Calculated properties

Q: What does DFT-r2SCAN give for CoLa<sub>2</sub>Si<sub>2</sub> (C2/m, monoclinic)?
A: The V<sub>zz</sub> at the Co nucleus is -5.27 ×10²¹ V/m², the (V<sub>xx</sub> − V<sub>yy</sub>)/V<sub>zz</sub> at the Co site is 0.81, the abs(C<sub>Q</sub>) for Co is 53.5 MHz and the frequency of the uppermost Co NQR line is 10.7 MHz.